Computed values

r²SCAN+rVV10 gives the etch step (*Ge)SiH2(OH) + HCl(g) → *GeH + SiH2Cl(OH)(g) (HCl breaking the last Si-Ge back bond) on hydrogen-terminated germanium (111) with one Ge-H bond per top-layer atom (1.25 nm² cell) a Si-Cl distance at the transition state (a bond that the reaction forms) of 2.69 Å, a Ge-H distance at the transition state (a bond that the reaction forms) of 1.81 Å, a scissile Cl–H bond length in the transition structure of 1.79 angstrom, a scissile Si–Ge bond length in the transition structure of 2.74 angstrom and a lower bound on the wavenumber of the unstable (imaginary) mode at the TS of 577 cm-1. RPBE//rev-vdW-DF2 gives AlFI3/D0_23-ZrAl3(110) (Al-terminated) (remark: the same calculation in rev-vdW-DF2 missed its lab check; some starts fell apart, so it may be short-lived) a formation energy ΔEf with respect to solid aluminum and gaseous HF, HI and H2 of -5.29 eV. LAK on r²SCAN geometries gives an In atom (bonded to 5 O; 3.52 Å from the defect) at interstitial H (charge -1; as a hydroxyl; nearest metals In at 2.5 Å, In at 2.7 Å, In at 2.9 Å, In at 2.9 Å and In at 3.1 Å) in In2O3 in the amorphous state (remark: such values missed their lab check, which had only other elements; a learned potential made the glass; the structure isn't a minimum in HSE06; it may ionize in a larger cell; metals trap two of the electrons, and in HSE06 such forms are almost never as stable as charge +1) a C_Q(¹¹⁵In) of -157 MHz. HSE gives the carbon interstitial (C_i) in the vicinity of the Al2O3–4H-SiC(0001) interface (3.1 Å into the amorphous Al2O3 from interface 1, the Si face, (0001), of 4H-SiC against Al2O3, bonded to 1 Al + 2 O at charge +2, bonded to 4 Al at charge -4) (remark: one site in one model) a net spin magnetic moment in charge state 0 of 0.00 Bohr magnetons, a shortest bond length of the C atom, to O, charge state 0 of 1.268 angstrom and a Q(C) from IAO analysis, charge state 0 of -0.14 e. r²SCAN + T-matrix and Boltzmann transport predicts that a vacancy on Sb's site in zinc-blende GaSb (F-43m) (charge +1, no free-carrier scattering, 1e20 defects/cm³) (remark: this method missed its lab check on dopants that give free carriers; the defect's scattering is probably a little low; a lower structure may have been missed; this charge state may not be the stable one) has a drop in κ_lat at T = 300 K of 73 % and a 300 K thermal resistivity rise due to defects of 76 m K/kW. optB86b-vdW on r²SCAN geometries gives Hf migration by the vacancy mechanism in MoSi2 (I4/mmm) (on Mo's site, paired with a vacancy of Mo) (remark: the same calculation in r2SCAN missed its lab check; may not be converged with the cell's size; an upper bound) an extrinsic diffusion activation energy (fixed vacancy concentration) of 5.66 eV. ωB97M-V//ωB97X-D3(BJ) gives the gas-phase dissociative electron attachment e⁻ + Ti(NEt2)4 → Ti(NEt2)3 + NEt2⁻ (remark: not checked against measurements) a thermodynamic threshold (T = 0 K) of 2.53 eV. LAK on r²SCAN geometries predicts that an O atom (bonded to 3 Ga; 2.97 Å from the defect) at an O vacancy holding two H (charge 0; as two H on metals; the missing O was bonded to 2 Ga and 2 Zn; nearest metals Zn at 1.7 Å, Ga at 2.0 Å, Ga at 2.2 Å, Zn at 2.4 Å and Zn at 3.5 Å) in a-GaZnO (Ga:Zn = 2:1) (remark: such values missed their lab check; a learned potential made the glass) has a ¹⁷O quadrupole coupling constant (C_Q) of 5.07 MHz. HSE06 on r²SCAN geometries gives an O atom (bonded to 1 In and 2 Ga; 3.92 Å from the defect) at interstitial H (charge +1; as a hydroxyl; nearest metals In at 2.4 Å, In at 2.4 Å, In at 3.0 Å, Ga at 3.1 Å and Ga at 3.1 Å) in a-InGaO (In:Ga = 2:1) (remark: such values missed their lab check; a learned potential made the glass) a ¹⁷O quadrupole coupling constant (C_Q) of 4.62 MHz. r²SCAN gives the complex formed by a vacancy on the gallium sublattice and gallium-site aluminum (VGa–AlGa) in alpha-GaN (charge -3, C1 symmetry, further mode above the host's phonon bands: the 3rd highest of 3, largest on an N with 3 Ga as neighbours) a mode frequency (harmonic) of 788 cm-1. r²SCAN+rVV10 predicts that a short-circuited TiN(111)/Hf0.5Zr0.5O2(001)/TiN(111) capacitor with a polar Pca2_1 film and Ti-terminated electrodes (8 cation planes thick, ordered alloy, rock-salt TiN strained to fit the film, abrupt single-domain model, polarization counted from cubic fluorite, with Al in place of the metal of the electrode's first plane at its top interface, polarized toward the top interface, planes counted from the interface that the polarization points away from) (remark: not checked against measurements; the film became distorted at an interface) has a layer-projected DOS at the Fermi energy, cation layer 7 of 0.077 per eV per cation and a layer-projected DOS at the Fermi energy, cation layer 8 of 0.17 per eV per cation. r²SCAN predicts that Zn at the coincidence interface of Ir(111) with Ti-terminated TiN(111) (one solute atom per 1.02 nm², matched at 16:13 surface cells, rotated by 13.9°, TiN strained by 0.8% and 0.8%) (remark: this method missed its lab check; an idealized interface, with no sites tried inside the TiN; the conductor would break within itself first) has a change in ideal work of separation per segregant atom, Rice-Wang thermodynamic model, segregant on the TiN fracture surface (negative if embrittling) of 0.19 eV and a change in work of separation per unit area, solute on the TiN fracture surface of 0.03 J/m2. ωB97X-D3(BJ) predicts that the gas-phase abstraction by NH2 from Co(tmeda)Cl2, giving Co(CH3N(CH2)CH2CH2N(CH3)CH3)Cl2 and NH3 (tmeda: tetramethylethylenediamine) has a d(C-H) for the reacting bond of reactant 1 of 1.10 angstrom, a MBO(C–H) for the reacting bond in the first reactant of 0.95, a Hirshfeld stockholder charge of the first reactant's cobalt atom of 0.26 e and a q(C) at the reaction center of reactant 1 (Hirshfeld) of -0.06 e. rev-vdW-DF2 gives the reaction Ni(CH2CHCH2)(Cp)* → Ni(cyclo[CCHCHCHCH])(CH2CHCH2)* + H* on Ni-terminated δ-Ni2Si(100) (axes b < a < c) precovered with 13.4 Si per nm² (1.05 nm² cell) (remark: the surface itself rearranges; DFT didn't follow the whole path) a stretched C-H bond length in the TS geometry (bond breaking) of 1.47 angstrom, a magnitude of the imaginary frequency at the transition state in the rigid-slab approximation of 901 cm-1, a transition-state net Bader charge of the adsorbate of -1.43 e and a ZPE correction to Ea,fwd of -0.20 eV. G0W0 from r²SCAN + r²SCAN relaxation energies predicts that silicon-site bismuth (BiSi) in zircon-type ZrSiO4 (remark: spin-orbit coupling matters here, and is left out; the host's gap may be too narrow; not converged with the cell's size; not checked against measurements) has a (+1/0) donor level above the valence band of 2.51 eV and a (0/-1) acceptor level above the valence band of 3.01 eV. HISS gives O-vacancy defect near the interface of an amorphous La2O3 film on amorphous HfO2 (0.5 Å into the amorphous La2O3 from interface 1, at a site bonded to 1 Hf + 3 La) (remark: one site in one model; shallow levels aren't counted; a lower structure may be missing) a stable charge state q at EF = EV (amorphous La2O3) of 2 e and a charge state of lowest formation energy at the conduction band minimum of amorphous La2O3 of -2 e.